Computed values

| compound | symmetry | functional | atomic volume [A^3/atom] |
|---|---|---|---|
| Pd$_2$PtBi | Pmma | r²SCAN | 17.5 |
| CdSn2S2Br2 | C2/m | r2SCAN+rVV10 | 28.1 |